First-principles data

formula, space group, case, theory, remark, result, measured
Mg2GeSe4, "I-4, tetragonal", -, r2SCAN+rVV10, -, formation energy per atom -0.9 eV per atom, -
spinel In2CdO4, -, -, r2SCAN+rVV10, -, formation energy per atom -1.7 eV per atom, -
pyrochlore Hf2Sm2O7, -, -, HSE06, 4f levels left out, theoretical direct band gap 5.22 eV, -
CuZnGaSe3, I-42d, -, "derived from HSE06, and from the study of doping limits (r2SCAN, against HSE06's band edges)", -, doping-limit window width 0.94 eV, -
Ba4NaB3N6, "Im-3m, cubic", -, r2SCAN, -, theoretical density 4.62 g/cm^3; formation energy with respect to competing phases -39 meV per atom; atomization energy per atom 5.22 eV per atom, "density = 4.61 g/cm³ (cubic, calculated from X-ray cell)"
Sn15InMg16O48, "R3, rhombohedral", -, r2SCANh, -, formation energy per atom -2.3 eV per atom, -
Cu2MgIn2S5, C2221, neutral Cu vacancy, r2SCAN, -, vacancy-induced change in total magnetic moment 0.00 Bohr magnetons, -
monoclinic ZnAs2, -, -, r2SCAN, -, modulus of rigidity (G) 35 GPa; Young's modulus 87 GPa, -